With r2SCAN+D3(BJ), we obtain for a nanosheet of B4N3P (R-3m) (5 layers) (remark: doubtful) an electron affinity χ of 2.93 eV.